Calculated properties

crystal  symmetry  case  method  theoretical energy gap [eV]
MgIrGe  P4/nmm  -  r²SCAN  0.0
monoclinic Ni₈PtPdCo₂  C2/m  -  HSE  0.0
tetragonal Ta₃B₂(101) surface  P4/mbm  8.7 Å thick film  GGA-PBEsol  0.0
Zr4N3  I4/mmm  (100) surface, 11.4 Å film  HSEsol  0.0